1. monoclinic Cs2KH6N3 (Cm, #8): DFT (PBEsol) volume 16.6 Å³/atom